First-principles data

amorphous phase of In-Ga-Zn-O with 1:3:2 cation stoichiometry, Zn atom (neighbours O at 1.98, 1.99 and 2.13 Å; H at 1.63 Å; nearest metal Ga at 2.97 Å; 1.63 Å from the defect) at interstitial H (charge -1; as H on metal; nearest metals Zn at 1.6 Å, Ga at 1.8 Å, Zn at 2.8 Å, Zn at 2.9 Å and Ga at 2.9 Å) by r²SCAN (remark: not checked against measurements; a learned potential made the glass; usually not the lowest form at this charge; without the cell's charged background, about 0.2 eV higher per unit of positive charge; with the core hole its sign may differ) → initial-state Zn 1s binding-energy shift (relative to its element's mean in the defect-free film) 0.43 eV, initial-state Zn 1s binding-energy shift (relative to the same atom without the defect) -0.11 eV
amorphous InGaZnO4 (cooled at 270 K/ps), Zn atom (bonded to 4 O; 2.48 Å from the defect) at an O vacancy holding two H (charge +2; as one H on metal and a hydroxyl; the missing O was bonded to 2 In and 2 Ga; nearest metals Ga at 1.8 Å, In at 2.0 Å, Ga at 2.4 Å, In at 2.6 Å and In at 3.7 Å) by r²SCAN (remark: not checked against measurements; a learned potential made the glass; without the cell's charged background, about 0.2 eV higher per unit of positive charge; with the core hole its sign may differ) → initial-state Zn 1s binding-energy shift (relative to its element's mean in the defect-free film) 0.37 eV, initial-state Zn 1s binding-energy shift (relative to the same atom without the defect) 0.71 eV
amorphous In-Zn-O with In:Zn = 2:1, Zn atom (bonded to 4 O; to 5 O without the defect; 3.89 Å from the defect) at an O vacancy holding one H (charge +1; as H on metal; the missing O was bonded to 3 In; nearest metals In at 1.8 Å, In at 2.1 Å, In at 3.5 Å, In at 3.6 Å and In at 3.6 Å) by r²SCAN (remark: not checked against measurements; a learned potential made the glass; includes a lasting rearrangement of the glass; without the cell's charged background, about 0.2 eV higher per unit of positive charge; with the core hole its sign may differ) → initial-state Zn 1s binding-energy shift (relative to its element's mean in the defect-free film) -0.31 eV, initial-state Zn 1s binding-energy shift (relative to the same atom without the defect) 0.18 eV
amorphous In-Zn oxide (In:Zn = 1:3), Zn atom (bonded to 4 O; 3.85 Å from the defect) at an O vacancy (charge +2; the missing O was bonded to 1 In and 3 Zn; nearest metals Zn at 2.0 Å, Zn at 2.3 Å, In at 2.6 Å, Zn at 2.7 Å and Zn at 3.3 Å) by r²SCAN (remark: not checked against measurements; a learned potential made the glass; without the cell's charged background, about 0.2 eV higher per unit of positive charge; with the core hole its sign may differ) → initial-state Zn 1s binding-energy shift (relative to its element's mean in the defect-free film) -0.12 eV, initial-state Zn 1s binding-energy shift (relative to the same atom without the defect) 0.03 eV
amorphous phase of In-Ga-Zn-O with 1:1:2 cation stoichiometry, Zn atom (bonded to 4 O; 3.59 Å from the defect) at an O vacancy holding two H (charge +2; as one H on metal and a hydroxyl; the missing O was bonded to 2 In and 2 Zn; nearest metals In at 2.0 Å, Zn at 2.5 Å, In at 2.8 Å, Zn at 3.1 Å and Zn at 3.5 Å) by r²SCAN (remark: not checked against measurements; a learned potential made the glass; without the cell's charged background, about 0.2 eV higher per unit of positive charge; with the core hole its sign may differ) → initial-state Zn 1s binding-energy shift (relative to its element's mean in the defect-free film) -0.10 eV, initial-state Zn 1s binding-energy shift (relative to the same atom without the defect) 0.00 eV
amorphous In-Zn-O with In:Zn = 1:5, Zn atom (bonded to 3 O; to 4 O without the defect; 2.75 Å from the defect) at an O vacancy holding one H (charge -1; as H on metal; the missing O was bonded to 4 Zn; nearest metals Zn at 1.8 Å, Zn at 1.9 Å, Zn at 2.1 Å, Zn at 2.7 Å and Zn at 3.1 Å) by r²SCAN (remark: not checked against measurements; a learned potential made the glass; it may ionize in a larger cell; metals trap two of the electrons, and in HSE06 such forms are almost never as stable as charge +1; without the cell's charged background, about 0.2 eV higher per unit of positive charge; with the core hole its sign may differ) → initial-state Zn 1s binding-energy shift (relative to its element's mean in the defect-free film) 0.74 eV, initial-state Zn 1s binding-energy shift (relative to the same atom without the defect) 0.61 eV
amorphous phase of In-Ga-Zn-O with 1:1:4 cation stoichiometry, Zn atom (bonded to 4 O; 3.01 Å from the defect) at interstitial H (charge -1; as H on metal; nearest metals In at 1.8 Å, In at 2.0 Å, Zn at 3.0 Å, Zn at 3.0 Å and Zn at 3.2 Å) by r²SCAN (remark: not checked against measurements; a learned potential made the glass; usually not the lowest form at this charge; includes a lasting rearrangement of the glass; without the cell's charged background, about 0.2 eV higher per unit of positive charge; with the core hole its sign may differ) → initial-state Zn 1s binding-energy shift (relative to its element's mean in the defect-free film) 0.28 eV, initial-state Zn 1s binding-energy shift (relative to the same atom without the defect) -0.25 eV
amorphous Ga-Zn oxide (Ga:Zn = 1:2), Zn atom (bonded to 4 O; to 5 O without the defect; 2.23 Å from the defect) at an O vacancy (charge 0; the missing O was bonded to 1 Ga and 2 Zn; nearest metals Zn at 1.4 Å, Ga at 1.5 Å, Zn at 2.2 Å, Ga at 3.2 Å and Ga at 3.5 Å) by r²SCAN (remark: not checked against measurements; a learned potential made the glass; with the core hole its sign may differ) → initial-state Zn 1s binding-energy shift (relative to its element's mean in the defect-free film) 0.61 eV, initial-state Zn 1s binding-energy shift (relative to the same atom without the defect) 0.82 eV